We ran HSE06 on r2SCAN geometries on an O atom (bonded to 2 Ga and 1 Zn; 3.19 Å from the defect) at interstitial H (charge -1; as H on metal; nearest metals Zn at 1.7 Å, Ga at 1.7 Å, Ga at 3.2 Å, Ga at 3.3 Å and Ga at 3.4 Å) in amorphous gallium-zinc oxide (2:1 Ga:Zn) (remark: such values missed their lab check; a learned potential made the glass; usually not the lowest form at this charge; includes a lasting rearrangement of the glass) and found that its quadrupole coupling C_Q of ¹⁷O is -4.39 MHz.

When an O atom (bonded to 4 In; to 3 In without the defect; 3.80 Å from the defect) at an O vacancy with one H 2.6 Å away (charge -1; as H on metal; the missing O was bonded to 3 In and 1 Ga; the metals nearest to the vacant site are In at 1.7 Å, Ga at 2.2 Å, In at 2.2 Å, Ga at 2.5 Å and Ga at 3.5 Å) in amorphous indium-gallium oxide (2:1 In:Ga) is calculated with LAK on r2SCAN geometries (remark: such values missed their lab check; a learned potential made the glass; metals trap two of the electrons, and in HSE06 such forms are almost never as stable as charge +1), the quadrupole coupling C_Q of ¹⁷O is 3.07 MHz.

When an O atom (bonded to 2 In, 1 Ga and 1 Zn; 3.65 Å from the defect) at interstitial H (charge +1; as a hydroxyl; nearest metals In at 2.6 Å, In at 2.6 Å, In at 2.6 Å, Ga at 2.7 Å and In at 2.8 Å) in In-Ga-Zn oxide (amorphous, 3:1:1 metal atomic ratio) is calculated with r²SCAN (remark: such values missed their lab check; a learned potential made the glass; includes a lasting rearrangement of the glass), the quadrupole coupling C_Q of ¹⁷O is 2.24 MHz and the field-gradient asymmetry η is 0.37.

We ran HSE06 on r2SCAN geometries on an O atom (bonded to 1 In and 3 Zn at 1.94 to 2.29 Å) in amorphous In-Ga-Zn oxide (In:Ga:Zn = 1:3:6) (defect-free, quenched sample 7) (remark: such values missed their lab check; a learned potential made the glass) and found that its quadrupole coupling C_Q of ¹⁷O is 2.99 MHz.

When an O atom (bonded to 2 In and 2 Zn; 3.88 Å from the defect) at an O vacancy (charge +2; the missing O was bonded to 2 In and 2 Zn; nearest metals Zn at 2.4 Å, In at 2.5 Å, Zn at 2.7 Å, In at 2.8 Å and Zn at 2.9 Å) in amorphous In-Zn oxide (In:Zn = 1:1) is calculated with LAK on r2SCAN geometries (remark: such values missed their lab check; a learned potential made the glass), the quadrupole coupling C_Q of ¹⁷O is -2.76 MHz.

When an O atom (bonded to 1 In and 2 Ga; 3.39 Å from the defect) at interstitial H (charge +1; as a hydroxyl; nearest metals Ga at 2.5 Å, In at 2.6 Å, In at 2.7 Å, Ga at 2.9 Å and Zn at 3.0 Å) in amorphous In-Ga-Zn oxide (In:Ga:Zn = 1:1:2) is calculated with HSE06 on r2SCAN geometries (remark: such values missed their lab check; a learned potential made the glass), the quadrupole coupling C_Q of ¹⁷O is 6.78 MHz.

When an O atom (bonded to 3 In and 1 Ga; 2.82 Å from the defect) at an O vacancy (charge +2; the missing O was bonded to 4 In; nearest metals In at 2.3 Å, In at 2.4 Å, In at 2.6 Å, In at 2.7 Å and Ga at 3.3 Å) in amorphous In-Ga-Zn oxide (In:Ga:Zn = 3:2:1) is calculated with r²SCAN (remark: such values missed their lab check; a learned potential made the glass; the structure isn't a minimum in HSE06), the quadrupole coupling C_Q of ¹⁷O is 2.06 MHz and the field-gradient asymmetry η is 0.49.

When an O atom (bonded to 1 In and 2 Ga; 3.35 Å from the defect) at an O vacancy (charge +2; the missing O was bonded to 3 Ga; nearest metals Ga at 2.0 Å, Ga at 2.2 Å, Ga at 2.3 Å, Ga at 3.2 Å and In at 3.5 Å) in amorphous indium-gallium oxide (1:1 In:Ga) is calculated with LAK on r2SCAN geometries (remark: such values missed their lab check; a learned potential made the glass), the quadrupole coupling C_Q of ¹⁷O is 5.16 MHz.

We ran LAK on r2SCAN geometries on an O atom (bonded to 1 In and 3 Zn; 2.90 Å from the defect) at an O vacancy with one H 2.7 Å away (charge -1; as H on metal; the missing O was bonded to 1 In and 3 Zn; the metals nearest to the vacant site are Zn at 1.6 Å, Zn at 1.8 Å, In at 2.0 Å, Zn at 2.2 Å and Zn at 3.1 Å) in In-Ga-Zn oxide (amorphous, 5:1:6 metal atomic ratio) (remark: such values missed their lab check; a learned potential made the glass; it may ionize in a larger cell; metals trap two of the electrons, and in HSE06 such forms are almost never as stable as charge +1) and found that its quadrupole coupling C_Q of ¹⁷O is -2.73 MHz.

We ran HSE06 on r2SCAN geometries on an O atom (bonded to 3 In; 2.78 Å from the defect) at an O vacancy holding one H (charge +1; as H on metal; the missing O was bonded to 3 In and 1 Zn; nearest metals In at 1.9 Å, In at 2.3 Å, In at 2.3 Å, Zn at 2.7 Å and In at 3.3 Å) in amorphous In-Zn oxide (In:Zn = 2:1) (remark: such values missed their lab check; a learned potential made the glass) and found that its quadrupole coupling C_Q of ¹⁷O is 5.53 MHz.

We ran LAK on r2SCAN geometries on an O atom (bonded to 1 Ga and 2 Zn; 2.79 Å from the defect) at an O vacancy (charge +2; the missing O was bonded to 1 Ga and 3 Zn; nearest metals Zn at 2.1 Å, Ga at 2.3 Å, Zn at 2.5 Å, Zn at 2.7 Å and Zn at 2.9 Å) in amorphous gallium-zinc oxide (1:2 Ga:Zn) (remark: such values missed their lab check; a learned potential made the glass; includes a lasting rearrangement of the glass) and found that its quadrupole coupling C_Q of ¹⁷O is 4.58 MHz.

We ran HSE06 on r2SCAN geometries on an O atom (bonded to 1 In, 1 Ga and 1 Zn; 3.34 Å from the defect) at an O vacancy (charge +2; the missing O was bonded to 2 In and 2 Zn; nearest metals In at 2.4 Å, In at 2.4 Å, Zn at 2.6 Å, Zn at 3.4 Å and Zn at 3.5 Å) in In-Ga-Zn oxide (amorphous, 2:1:3 metal atomic ratio) (remark: such values missed their lab check; a learned potential made the glass) and found that its quadrupole coupling C_Q of ¹⁷O is 3.40 MHz.

We ran LAK on r2SCAN geometries on an O atom (bonded to 2 In and 1 Ga; 3.31 Å from the defect) at interstitial H (charge -1; as a hydroxyl; nearest metals Ga at 2.4 Å, Ga at 2.4 Å, Ga at 2.5 Å, Ga at 2.7 Å and In at 2.9 Å) in amorphous In-Ga oxide (In:Ga = 1:2) (remark: such values missed their lab check; a learned potential made the glass; metals trap two of the electrons, and in HSE06 such forms are almost never as stable as charge +1; includes a lasting rearrangement of the glass) and found that its quadrupole coupling C_Q of ¹⁷O is 4.56 MHz.

When an O atom (bonded to 1 In and 3 Zn; 3.09 Å from the defect) at an O vacancy holding two H (charge 0; as two H on metals; the missing O was bonded to 2 In and 2 Zn; nearest metals Zn at 1.9 Å, In at 2.4 Å, Zn at 2.6 Å, In at 2.8 Å and Zn at 3.0 Å) in amorphous indium-zinc oxide (1:2 In:Zn) is calculated with LAK on r2SCAN geometries (remark: such values missed their lab check; a learned potential made the glass), the quadrupole coupling C_Q of ¹⁷O is -1.17 MHz.

When an O atom (bonded to 1 In and 2 Ga at 1.85 to 2.05 Å) in amorphous indium-gallium oxide (1:5 In:Ga) (defect-free quenched configuration #8) is calculated with HSE06 on r2SCAN geometries (remark: such values missed their lab check; a learned potential made the glass), the quadrupole coupling C_Q of ¹⁷O is 5.24 MHz.

When an O atom (bonded to 3 Ga; 2.64 Å from the defect) at interstitial H (charge +1; as a hydroxyl; nearest metals Zn at 2.3 Å, Ga at 2.3 Å, Zn at 2.8 Å, Ga at 2.9 Å and Ga at 3.0 Å) in In-Ga-Zn oxide (amorphous, 1:3:2 metal atomic ratio) is calculated with r²SCAN (remark: such values missed their lab check; a learned potential made the glass; includes a lasting rearrangement of the glass), the quadrupole coupling C_Q of ¹⁷O is 3.68 MHz and the field-gradient asymmetry η is 0.73.